At the HSE06 hybrid DFT level, a missing Si atom near the interface of SiO<sub>2</sub> on the polar faces of 4H-SiC (C-coordinated site (CN = 4) in 4H-SiC, d = 3.8 Å from interface 2, (000-1) C face in contact with SiO<sub>2</sub>) (remark: one site in one model; this method missed its lab check) shows an A<sub>iso</sub>(C-13) at the site of maximum spin density, q = -3 of 135.7 MHz.